First-principles data

- GaN (space group P63mc) with 1.39% Zr occupancy of the Ga sites (6.1×10²⁰ Zr atoms per cm³), periodic array of neutral dopants, at the undoped r2SCAN lattice, no spin-orbit coupling: DFT (r2SCAN) (remark: not checked against measurements) Fermi level above the conduction band edge 0.947 eV
- magnesium aluminate spinel, Gd incorporated on the Mg sublattice (GdMg), in the growth that favours it most, with chemical potentials relative to the elements of -1.64 eV for Gd and -0.8 eV for Mg: r2SCAN with HSE06 band edges (remark: the guest's 4f shell is frozen; not checked against measurements) formation energy with Fermi level at valence band top (charge +1) -2.80 eV, formation energy with Fermi level at valence band top (charge -1) 12.00 eV, formation energy with Fermi level in mid gap 0.79 eV
- wurtzite gallium nitride, B–B complex (BGa–BGa), charge +1, C1 symmetry, local vibrational mode: the highest of 13 found about its light atoms: RPBE at r2SCAN's lattice (remark: further local modes may be missing) harmonic wavenumber 961 cm-1
- transfer of one chlorine atom from CoCl2* to the surface, leaving CoCl*, on CoSi(100) (Co/Si-terminated, 3.4 preadsorbed N(CH3)2/nm²), 1.17 nm² cell: RPBE//rev-vdW-DF2 (remark: this method puts whole depositions too far uphill) reaction energy (each species adsorbed separately) -0.73 eV
- zinc blende silicon carbide, N interstitial defect (N_i), net spin 1 μB at charge 0 and 0 μB at charge -1: DFT (r2SCAN) (remark: one charge would lose its carrier to a band) mass-weighted displacement ΔQ between the charge states (0/-1) 3.17 amu^½ Å, largest displacement of an atom between the charge states (0/-1) 0.42 Å
- non-crystalline In-Zn oxide of metal composition In:Zn = 1:2, Zn atom (bonded to 4 O; 2.77 Å from the defect) at an O vacancy (charge +2; the missing O was bonded to 3 Zn; nearest metals Zn at 2.1 Å, Zn at 2.2 Å, Zn at 2.8 Å, Zn at 2.8 Å and Zn at 3.2 Å): LAK on r2SCAN geometries (remark: such values missed their lab check; a learned potential made the glass) quadrupole coupling C_Q of ⁶⁷Zn 29.0 MHz
- HfZrO4 (Pc), Al on Zr's site next to Ta on Hf's site, polar orthorhombic phase, Hf and Zr in alternate (001) planes, charge -1, spin 1/2, about C1 symmetry, nucleus: Zr with 7 O at 2.05 to 2.31 Å, 3.43 Å from the atom with the most spin: r2SCAN on HSE06 geometries net spin on the atom (in its Voronoi cell) 0.009 electrons
- monoclinic hafnia (P21/c, monoclinic), Zr–Sc complex (ZrHf–ScHf), charge +1, spin 1, about C1 symmetry, nucleus: O with 3 Hf at 2.04 to 2.21 Å, 2.63 Å from the atom with the most spin: hybrid DFT (HSE06) principal ¹⁷O hyperfine value (smallest in size) -0.74 MHz, principal ¹⁷O hyperfine value (middle in size) -1.70 MHz, principal ¹⁷O hyperfine value (largest in size) -21.2 MHz, core-polarization part of the isotropic ¹⁷O hyperfine coupling 5.87 MHz
- non-crystalline In-Zn oxide of metal composition In:Zn = 5:1, O atom (bonded to 4 In; 3.71 Å from the defect) at an O vacancy (charge 0; the missing O was bonded to 2 In and 1 Zn; nearest metals In at 1.2 Å, In at 2.1 Å, Zn at 2.2 Å, Zn at 3.1 Å and In at 3.4 Å): HSE06 on r2SCAN geometries (remark: such values missed their lab check; a learned potential made the glass) quadrupole coupling C_Q of ¹⁷O 3.76 MHz
- an O vacancy in amorphous In-Ga-Mg oxide (In:Ga:Mg = 1:1:1), mean over sites: DD-PBE0 + transition-state theory with r2SCAN prefactors (remark: a learned potential made the glass; not checked against measurements; in r2SCAN it would probably ionise first at most sites; a larger cell would probably lower r2SCAN's barrier at most sites) log10 of the lowest-barrier hop's rate per second (charge 0, the vacancy moves, at 100 °C) -10.9, log10 of the lowest-barrier hop's rate per second (charge 0, the vacancy moves, at 250 °C) -3.8, log10 of the lowest-barrier hop's rate per second (charge 0, the vacancy moves, at 400 °C) 0.1
- amorphous In-Ga oxide (In:Ga = 1:5), O atom (bonded to 1 In and 2 Ga; 2.94 Å from the defect) at interstitial H (charge +1; as a hydroxyl; nearest metals Ga at 2.3 Å, Ga at 2.5 Å, In at 2.5 Å, Ga at 2.6 Å and Ga at 3.0 Å): LAK on r2SCAN geometries (remark: such values missed their lab check; a learned potential made the glass) quadrupole coupling C_Q of ¹⁷O 5.99 MHz
- CH3CH2I coadsorbed with EtCp on Ir(111) (EtCp preadsorbed at 1.9 nm⁻²), 1.61 nm² cell: RPBE//rev-vdW-DF2 (remark: the same calculation in rev-vdW-DF2 missed its lab check on clean surfaces) adsorption energy (negative if bound) -0.07 eV